First-principles data

Ti at the coincidence interface of Ru(0001) with two sheets of graphene, substituting on the most compressed Ru site, one solute atom per 0.82 nm², matched at 13:16 surface cells, rotated by 13.9°, graphene strained by -1% and -1%; r2SCAN+rVV10 (remark: not checked against measurements; an idealized interface, with no sites tried inside the graphene); segregation energy from a substitutional site in bulk Ru (negative if bound): -0.75 eV
zirconium at the (11-24)[1-100] symmetric tilt grain boundary in hcp ruthenium, substituting for Ru 2.6 Å from the boundary plane, one solute atom per 0.65 nm²; r²SCAN (remark: this method missed its lab check); segregation energy from a substitutional site in bulk Ru (negative if bound): 0.05 eV
indium at the coincidence interface joining Ru(0001) to β-Si₃N₄(0001), one solute atom per 1.58 nm², matched at 25:3 surface cells, rotated by 30°, Si3N4 strained by 2.6% and 2.6%; RPBE (remark: not checked against measurements; an idealized interface, with no sites tried inside the Si3N4); segregation energy from a substitutional site in bulk Ru (negative if bound) (most stable site): -1.54 eV
Si at the Ru(0001)/Ti(0001) coincidence interface, one solute atom per 1.01 nm², matched at 16:13 surface cells, rotated by 13.9°, Ti strained by 2.2% and 2.2%; PBEsol (remark: not checked against measurements; an idealized interface, with no sites tried inside the Ti; a lower structure may exist); segregation energy from a substitutional site in bulk Ru (negative if bound) (most stable site): -0.64 eV
Ti at the coincidence interface of Ru(0001) with O-terminated α-quartz SiO2(0001), substituting for Ru 0.7 Å from the interface plane, one solute atom per 0.82 nm², matched at 13:4 surface cells, rotated by 13.9°, SiO2 strained by -0.9% and -0.9%; r²SCAN (remark: not checked against measurements; an idealized interface, with no sites tried inside the SiO2); segregation energy from a substitutional site in bulk Ru (negative if bound): -2.34 eV